HISS run on V_N near the interface of SiO₂ and Si₃N₄, with SiO₂ on top, 1.8 Å into the amorphous Si₃N₄ from interface 1, site bonded to 3 Si, EF at the VBM of amorphous Si₃N₄, vs. N₂ molecules (remark: one site in one model; the defect moves or rebonds away from this site; not checked against measurements) finished: E_form(q = +1) = 1.74 eV, E_form(q = 0) = 4.70 eV
HSE06 hybrid DFT run on Ni_i (intralayer) in free-standing monolayer 2H-MoS₂ (remark: the same atoms are lower as another defect; such values missed their lab check) finished: transition level ε(+/0) measured from the VBM = 0.36 eV, donor ionization energy (+/0) = 1.86 eV, (+1/0) charge transition level relative to the vacuum level = -6.01 eV
r2SCAN+rVV10 run on C on O's site in free-standing monolayer SnO (remark: a further charge may be stable) finished: thermodynamically stable charge state with the Fermi level at mid-gap = -1 e
PBEsol ΔSCF on r2SCAN+rVV10 geometries run on bare Cu(111) surface, surface Cu atom (bonded to H and 9 Cu; level with the adsorbate-free surface's top heavy atom; one of 3 alike) beside the adsorbed product of the step EtSH → SEt* + H* (EtSH dissociates at a bond to H), coverage 1.14 × 10¹⁴ cm⁻² (remark: its lab check passed, but had no case like this; the product may have lower forms) finished: Cu 2p3/2 core-level binding energy relative to EF (calibrated against one experimental peak) = 932.72 eV, EB(Cu 2p3/2) − EB(substrate Cu 2p3/2) = -0.10 eV